First-principles data

Zn3TlPAs2 (space group P-6m2, #187) by PBEsol => DOS within ~0.2 eV of EF 0.447 states/eV per atom
ordered MoS1.5Te0.5 (space group P-6m2, #187), +1% biaxial strain in the (0001) plane by PBE+D3(BJ) => lattice strain Δd/d0 of the (0001) planes -0.365 %
ZrMo2SnS8 (space group P2, #3) by rev-vdW-DF2 => ΔEf -0.84 eV/atom
Li2NiCr3O8 (space group R-3m, #166) by PBE+U => volume per atom 10.3 Å^3/atom
PbSi4Ge5 (space group I-4m2, #119) by PBE => density 4.749 g cm⁻³, mean nearest-neighbour distance 2.469 angstrom, a-axis length 4.054 angstrom, cell length c 29.05 angstrom, mean distance d_avg of the 4 nearest atoms from the Pb site 2.691 angstrom
NbMn (space group R-3m) by LDA => DOS within ~0.2 eV of EF 0.953 states/eV per atom, Fermi velocity averaged over the Fermi surface 4.709 10⁵ m/s
HfGa (space group P-6m2, #187), on the lattice of HfZr by PBEsol => mean nearest-neighbour distance 3.121 angstrom, mean distance d_avg of the 12 nearest atoms from the Ga site 3.146 angstrom
Ir2Pt2GeSi (space group P3m1) by WC (remark: doubtful: it includes the strain energy of another functional's geometry) => ΔEf -0.31 eV/atom
ordered ZrCoSb0.75P0.25 (space group P-43m, #215) by PET-OMat-S (machine-learned potential) => ΔEf -0.77 eV/atom
TiMo3Co8 (space group P-4m2, #115) by r2SCAN (remark: doubtful) => volume per atom 12.5 Å^3/atom
GaSb3SeTe5 (space group Imm2, #44), +1% uniaxial strain along [010] by PBEsol (remark: doubtful) => DOS within ~0.2 eV of EF 0.470 states/eV per atom
Ca4HfN4 (space group P-1, #2), -2% biaxial strain in the (100) plane by PBE0@PBE => calculated direct gap Eg,dir 3.091 eV